According to PBEsol at r2SCAN's lattice, Al on Y's site next to interstitial O in cubic Y2O3 (Ia-3) (charge +2, C1 symmetry) has a mean separation of the defect's oxygen atom from 2 neighbouring oxygen atoms of 1.458 Å and an interatomic distance d_Al–O from the defect Al, averaged over 3 adjacent O atoms of 1.872 Å.